Computed values

F6MnTlV (space group C2, #5) / r2SCAN+U / nearest-neighbour V–F distance 1.94 Å / nearest-neighbour Mn–F distance 2.12 Å / nearest-neighbour Tl–F distance 2.77 Å
Ni6PdPt2 (space group P42/mnm, #136) / r²SCAN / closest Ni–Ni contact distance 2.44 Å / nearest-neighbour Ni–Pt distance 2.52 Å / nearest-neighbour Ni–Pd distance 2.59 Å
HfCu4Zn (space group F-43m) / r²SCAN / closest Cu–Cu contact distance 2.41 Å / nearest-neighbour Cu–Zn distance 2.84 Å / nearest-neighbour Hf–Cu distance 2.84 Å
Ca3La3Sn4 (space group Amm2, #38) / r²SCAN / closest Sn–Sn contact distance 2.90 Å / nearest-neighbour Ca–Sn distance 3.26 Å / nearest-neighbour La–Sn distance 3.35 Å
Ba2BiO5Sr (space group Cmc21, #36) / r²SCAN / nearest-neighbour Bi–O distance 2.08 Å / nearest-neighbour Sr–O distance 2.43 Å / nearest-neighbour Ba–O distance 2.54 Å
Cl6IrLi (space group C2, #5) / r2SCAN+rVV10 / nearest-neighbour Ir–Cl distance 2.30 Å / nearest-neighbour Li–Cl distance 2.45 Å
IrMgScSn (space group F-43m, #216) / r²SCAN / nearest-neighbour Mg–Sn distance 2.84 Å / nearest-neighbour Sc–Ir distance 2.84 Å / nearest-neighbour Sc–Mg distance 2.84 Å
NaLi4TaO5 (space group C2/m) / r²SCAN / nearest-neighbour Li–O distance 1.92 Å / nearest-neighbour Ta–O distance 1.98 Å / nearest-neighbour Na–O distance 2.16 Å
La12Co5Pt (space group C2/m) / r2SCAN+rVV10 / nearest-neighbour La–Co distance 2.73 Å / nearest-neighbour La–Pt distance 2.91 Å
CeNi2Sb2 (space group P4/nmm, #129) / r²SCAN / nearest-neighbour Ni–Sb distance 2.50 Å / nearest-neighbour Ce–Ni distance 3.26 Å
Ba4Zn3Al (space group Pmm2) / r²SCAN / closest Zn–Zn contact distance 2.48 Å / nearest-neighbour Zn–Al distance 2.50 Å / nearest-neighbour Ba–Zn distance 3.39 Å
CoGeMnRh (space group F-43m, #216) / r²SCAN / nearest-neighbour Co–Ge distance 2.55 Å / nearest-neighbour Mn–Co distance 2.55 Å / nearest-neighbour Mn–Rh distance 2.55 Å
B3Co10Sn (space group Fm-3m, #225) / r²SCAN / nearest-neighbour Co–B distance 2.05 Å / nearest-neighbour Co–Sn distance 2.45 Å
AlFeNb (space group P-62m, #189) / r²SCAN / nearest-neighbour Fe–Al distance 2.50 Å / nearest-neighbour Nb–Fe distance 2.68 Å
CoF2·2H2O (space group P-1, #2) / r2SCAN+U+rVV10 / nearest-neighbour O–H distance 0.98 Å / nearest-neighbour H–F distance 1.68 Å / nearest-neighbour Co–O distance 2.03 Å
Ag4Sn2Te5 (space group R-3m) / r2SCAN+rVV10 / nearest-neighbour Ag–Te distance 2.70 Å / nearest-neighbour Sn–Te distance 3.12 Å
Cs2Rb5O2Cl3 (space group I4/mmm) / r2SCAN+rVV10 / nearest-neighbour Cs–O distance 2.66 Å / nearest-neighbour Rb–O distance 2.69 Å / nearest-neighbour Rb–Cl distance 3.45 Å
Nb7Ru (space group I4/mmm, #139) / r²SCAN / closest Nb–Nb contact distance 2.80 Å / nearest-neighbour Nb–Ru distance 2.80 Å
K2S5Ti2 (space group C2/c, #15) / r²SCAN / nearest-neighbour Ti–S distance 2.25 Å / nearest-neighbour K–S distance 3.08 Å
Ca2Au3Ga4Sn (space group P-4m2) / r²SCAN / nearest-neighbour Au–Ga distance 2.48 Å / nearest-neighbour Ga–Sn distance 2.73 Å / nearest-neighbour Ca–Au distance 3.28 Å
hcp Sn / r²SCAN / closest Sn–Sn contact distance 3.34 Å
K3Sc2Te6Ti (space group C2/m, #12) / r2SCAN+rVV10 / nearest-neighbour Ti–Te distance 2.88 Å / nearest-neighbour Sc–Te distance 2.94 Å / nearest-neighbour K–Te distance 3.43 Å
Ti5Mo4Zn (space group P4/mmm) / r²SCAN / nearest-neighbour Ti–Mo distance 2.66 Å / nearest-neighbour Ti–Zn distance 2.78 Å
Li2CuSiO4 (space group I-42m) / r²SCAN / nearest-neighbour Si–O distance 1.63 Å / nearest-neighbour Li–O distance 1.94 Å / nearest-neighbour Cu–O distance 1.97 Å